First-principles data

According to HSE06, Hf6Nb2CrIn3 [#65] has a mean atomic volume of 20.4 Å³ per atom.
At the HSE06 level, Ag2ScBO4 [#82] shows a calculated Eg of 2.37 eV.
According to PBEsol, BiGaO3 [Cm] (at 12 GPa) has a static k value of 140.3.
According to PET-OMat-S (machine-learned potential), SnSi7 [#25] (P = 1 GPa) has a mean atomic volume of 21.7 Å³ per atom.